Simulation summary

At the r2SCAN on HSE06 geometries level, Li substituting for Al (Li_Al) in α-Al2O3 (No. 167) (charge -1, spin 1/2, about C1 symmetry, nucleus: Li with 5 O at 1.83 to 2.23 Å, part of the defect, 2.41 Å from the atom with the most spin) shows a ⁷Li isotropic hyperfine coupling constant of -1.90 MHz, a dipolar HFCC A_dip of ⁷Li (A∥ = A_iso + 2A_dip) of 1.57 MHz, a CQ(⁷Li) of -0.16 MHz and a spin density integrated over the atom's Voronoi cell of 0.000 electrons.

At the PBEsol on HSE06 geometries level, Li at an interstitial site paired with Ge substituting for Si (Li_i–Ge_Si) in α-quartz SiO2 (No. 154) (charge 0, spin 1/2, about C1 symmetry, nucleus: Li with 4 O at 1.83 to 2.00 Å and 1 Si at 2.58 Å, part of the defect, 2.75 Å from the atom with the most spin) (remark: this charge is never the stable one) shows a ⁷Li isotropic hyperfine coupling constant of 1.06 MHz, a dipolar HFCC A_dip of ⁷Li (A∥ = A_iso + 2A_dip) of 1.02 MHz, a CQ(⁷Li) of -0.14 MHz and a spin density integrated over the atom's Voronoi cell of 0.003 electrons.